DFT results

1. quaternary Heusler MnCoNiSn: WC N(E) within ~0.2 eV of E_F 0.884 states/eV per atom, mean magnitude of the group velocity on the Fermi surface 3.187 10⁵ m/s, spin polarisation near the Fermi level -45.97 %, largest single-site spin moment (m_max) 3.250 μB
2. Zr4In (I4/m, tetragonal): r2SCAN-L cell volume per atom 22.9 Å^3/atom
3. Tl2Ga2S3Se (Cm): r2SCAN+rVV10 average Tl-site bond length (4 nearest neighbors) 3.117 angstrom
4. Sn2CGe (P63mc, hexagonal): PET-OMat-S (machine-learned potential) lowest zone-centre optic mode frequency (negative when imaginary) 34.76 1/cm